Computed values

Calculations on In6N3PAs2 [P3m1] with DFT-r2SCAN yield a volume per atom of 21.1 Å^3/atom.
Calculations on Al4N2AsSb [Pmm2] (-1% biaxial strain in the (100) plane) with PET-OMAD-S (machine-learned potential) (remark: doubtful: it relaxed to a cell whose proportions differ from the given one's by over 8%) yield a volume per atom of 16.4 Å^3/atom.